Computed values

formula & symmetry & system & method & calculated electronic band gap [eV] \\
\hline
LiAgAl2S4 & I-4 & on the lattice of LiAgAl2Se4 & PBEsol & 2.09 \\